Calculated properties

1. orthorhombic ordered SnS0.5Se0.5 (Pmn21), Al_Sn (next to 3 Se), Al doping level: 25%: rVV10 computed energy gap between occupied and unoccupied states 0.000 eV
2. Ti2PtNiSi2 (Pmc21), neutral Ti vacancy (next to 4 Ni, 2 Pt, 5 Si and 4 Ti), 24-atom cell: DFT (r2SCAN) computed energy gap between occupied and unoccupied states 0.000 eV
3. ZrSnS4 (P2/m), Te substituting for S (next to 1 Sn and 2 Zr), 1 in 16: DFT (LDA) computed energy gap between occupied and unoccupied states 0.000 eV
4. rhombohedral ordered Cd0.6Hg0.4S (R3m), Bi_S (site 1 of 5), Bi doping level: 20%: r²SCAN+rVV10 computed energy gap between occupied and unoccupied states 0.000 eV
5. Ga15Ge2As10Sb3 (P1), far pair: DFT (LDA) computed energy gap between occupied and unoccupied states 0.000 eV
6. PtPdTe4 (P21/c), neutral Pt vacancy, 24-atom cell: DFT (PBE) computed energy gap between occupied and unoccupied states 0.000 eV
7. rhombohedral HgSeTeZn (R3m), Ga_Zn, 1-in-7 replacement: hybrid DFT (HSE06) computed energy gap between occupied and unoccupied states 0.084 eV, largest single-site spin moment (m_max) 0.090 μ_B
8. PbSi2C3 (P63mc), B substituting for C (next to 1 Si), 1 in 18: r²SCAN+rVV10 computed energy gap between occupied and unoccupied states 0.000 eV
9. rhombohedral ordered ZnS0.5Te0.5 (R3m), neutral Zn_Te, 28-atom supercell: HSE06@PBE computed energy gap between occupied and unoccupied states 0.927 eV
10. trigonal MoSe4Te4W3 (P3m1), neutral Vac_Se (site 4 of 4), 36-atom supercell: optB88-vdW computed energy gap between occupied and unoccupied states 0.016 eV
11. AgGaTe2 (I-42d), Hg substituting for Ga, 12.5% Hg: rev-vdW-DF2 computed energy gap between occupied and unoccupied states 0.000 eV
12. GaTe, neutral Ga_Te in a sheet, 36-atom supercell: HSEsol (remark: doubtful: the step to a band edge, which was taken from another method's bands, may not hold here) computed energy gap between occupied and unoccupied states 0.160 eV
13. Ga4Al2As5Sb (P3m1), neutral As vacancy (site 1 of 5), 36-atom cell: DFT (PBE) computed energy gap between occupied and unoccupied states 0.000 eV
14. tetragonal ordered Mg2Si0.5Ge0.5 (P4/mmm), Cu_Mg, 1-in-16 replacement: DFT (PBEsol) computed energy gap between occupied and unoccupied states 0.000 eV
15. triclinic Al4MnTe8Zn (P1), neutral Vac_Al (site 2 of 2), 28-atom supercell: DFT (PBEsol) computed energy gap between occupied and unoccupied states 0.000 eV
16. monoclinic ordered GeS0.25Te0.75 (Pm), As_Te (site 2 of 3), As doping level: 8.33%: DFT (PBEsol) computed energy gap between occupied and unoccupied states 0.000 eV
17. Cu2HgSnS4 (I-42m): DFT (r2SCAN) computed energy gap between occupied and unoccupied states 0.038 eV
18. tetragonal NNa3O3 (I4cm): PBE0@PBE computed energy gap between occupied and unoccupied states 3.607 eV
19. monoclinic AlCuF8K4 (C2/m), O_F (site 5 of 5), O doping level: 6.25%: PBEsol+D3(BJ) computed energy gap between occupied and unoccupied states 0.000 eV
20. rhombohedral ordered In0.5Ga0.5Se (R3m), with +2% equibiaxial strain parallel to (0001) in the ordered crystal's frame: TPSS computed energy gap between occupied and unoccupied states 0.154 eV
21. Ga5As4Bi (Cm): DFT (PBEsol) computed energy gap between occupied and unoccupied states 0.000 eV
22. hexagonal Si2W: WC computed energy gap between occupied and unoccupied states 0.022 eV
23. trigonal S2Se2TiZr (P3m1): DFT (PBE) computed energy gap between occupied and unoccupied states 0.076 eV
24. Zr4S2Se3Te3 (P3m1): revPBE computed energy gap between occupied and unoccupied states 0.000 eV